Simulation summary

NiCu2Al4 (space group No. 160), neutral antisite nickel on the aluminum sublattice (site 2 of 4), 28-atom host supercell, chemical potentials taken from the elemental phases by MACE-MPA-0 (machine-learned potential) => defect formation enthalpy ΔHf -0.7 eV
ordered Ga0.5Al1.5O3 (space group No. 146), neutral interstitial hydrogen atom, 40-atom host supercell, chemical potentials taken from the elemental phases by DFT (PBE) (remark: doubtful: it includes the strain energy of another functional's geometry) => defect formation enthalpy ΔHf 4.0 eV
ordered Sn0.125Si0.375Ge0.5 (space group No. 1), neutral antisite silicon on the germanium sublattice (site 6 of 8), 32-atom host supercell, chemical potentials taken from the elemental phases by rev-vdW-DF2 (remark: doubtful: it includes the strain energy of another functional's geometry) => defect formation enthalpy ΔHf 0.0 eV
ordered Hf0.75Zr0.25O2 (space group No. 121), neutral antisite zirconium on the hafnium sublattice (site 2 of 2), 48-atom host supercell, chemical potentials taken from the elemental phases by DFT (r2SCAN) (remark: doubtful) => defect formation enthalpy ΔHf 0.1 eV
InGa3Al2Sb6 (space group P3m1), neutral Sb vacancy (site 5 of 6), 36-atom cell, from the pure elements by MACE-MPA-0 (machine-learned potential) => defect formation enthalpy ΔHf 3.0 eV
GaAl2N3 (space group Cmc21), neutral Al-on-Ga antisite, 48-atom cell, from the pure elements by DFT (PBEsol) (remark: doubtful: the cell isn't fully relaxed) => defect formation enthalpy ΔHf -1.8 eV
LaCu2Ge2 (space group No. 139), neutral interstitial hydrogen atom, 25-atom host supercell, chemical potentials taken from the elemental phases by DFT (PBE) => defect formation enthalpy ΔHf 0.5 eV
ordered Sn0.25Si0.75O2 (space group No. 71), neutral silicon-site vacancy (site 1 of 2), 48-atom host supercell, chemical potentials taken from the elemental phases by DFT (PBEsol) (remark: doubtful) => defect formation enthalpy ΔHf 12.9 eV
NbWSi4 (space group No. 65), neutral silicon-site vacancy (next to 3 Nb, 5 Si and 2 W), 36-atom host supercell, chemical potentials taken from the elemental phases by DFT (r2SCAN) (remark: doubtful: it includes the strain energy of another functional's geometry) => defect formation enthalpy ΔHf 3.0 eV
Mo2S2SeTe (space group P3m1), neutral Se vacancy, 24-atom cell, from the pure elements by PBE+D3(BJ) => defect formation enthalpy ΔHf 3.1 eV
fluorite-type Al2Cu (space group No. 225), neutral copper-site vacancy, 48-atom supercell, Cu-rich conditions by DFT (PBE) => defect formation enthalpy ΔHf 1.5 eV
Ba3HfPb2O9 (space group No. 123), neutral barium-site vacancy (site 1 of 2), 30-atom host supercell, chemical potentials taken from the elemental phases by DFT (PBEsol) => defect formation enthalpy ΔHf 9.0 eV